First-principles data

a collision-limit estimate on ωB97M-V//PBE0-D3(BJ) run on gas-phase reaction GaHBr2 → GaBr2 + H (remark: not checked against measurements) finished: upper bound on log10(k∞/s⁻¹) at 200 °C = -17.9, upper bound on log10(k∞/s⁻¹) at 300 °C = -11.9, upper bound on log10(k∞/s⁻¹) at 400 °C = -7.7
RPBE//rev-vdW-DF2 run on dissociation of adsorbed AlH(N(CH3)2) into adsorbed AlH and adsorbed N(CH3)2 on Mo(110) (remark: a bond is so stretched that an adsorbate may be little more than its pieces; the barrier may be far too high, as the path may not begin at the reactant's lowest pose) finished: transition-state energy relative to the adsorbed reactant = 0.56 eV
RPBE//r²SCAN+rVV10 run on SiO2(101) surface (α-cristobalite) bearing 4.9 OH/nm² as single silanols, reaction O-SiMe2(NMe2)* + O3 → O-SiMe(NMe2)(CH2-OOOH)* (oxidant's insertion; following O-H* + SiMe2(NMe2)2 → O-SiMe2(NMe2)* + HNMe2; the grafted Si is bonded to one O of the surface), 1.63 nm² surface cell (remark: not checked against measurements; an electron probably moves on adsorption; one determinant describes ozone poorly; the surface has already gained unpaired spins) finished: ΔE‡ (from the adsorbed state) = 1.06 eV
r²SCAN+rVV10 run on metal–ferroelectric–metal stack (P4mm PbTiO3 (001) film, IrAl (001) electrodes with Ir termination, short-circuited), monodomain ferroelectric of 17 cation planes with PbO terminations, CsCl-type IrAl epitaxially strained to it, atomically sharp interfaces (remark: not checked against measurements; the electrode is strained by up to 8.3%) finished: out-of-plane polarization at the film center normalized to the bulk value = 100 %